Q: What does GGA-PBEsol give for tetragonal MnPtAg2 intermetallic (P4/mmm) (P = 2.5 GPa)?
A: The net moment is 1.18 μB per atom.

Q: What does GGA-PBEsol give for cubic Pd7Pb intermetallic (Fm-3m) (P = 6 GPa)?
A: The theoretical band gap is 0.00 eV.

Q: What does r²SCAN give for orthorhombic Sc2S3 (scandium sesquisulfide) (Fddd) (+2.4% equibiaxial strain in (001))?
A: The theoretical smallest direct gap is 1.411 eV.
As measured, unstrained Sc2S3 (Fddd) has a band gap of 2.8 eV.

Task: estimate the GGA-PBEsol result for orthorhombic ordered FeCo2Si1.5Ge0.5 (Pmm2) (+1% uniaxial deformation along [001]).
Answer: density of states within about 0.2 eV of the Fermi level 0.754 states/eV per atom, spin polarisation near the Fermi level -26.54 %, largest spin moment on one atom 1.977 μB, energy relative to the unstrained cell 0.892 meV/atom and uniaxial stress, positive in tension 2.764 GPa